compound; space group; system; functional; theoretical band gap [eV]
Zn2Ga2Sn; P-3m1, no. 164; using the Au2Ga2Sn cell parameters; r²SCAN+rVV10; 0.00
Li3VSe4; P-43m, no. 215; -; DD-RSH-CAM; 3.95
YFI2; P63/mmc; +1.5% biaxial strain in the (11-20) plane; DD-RSH-CAM; 4.50
SrAg2Se2; P-3m1, no. 164; -; r²SCAN; 1.00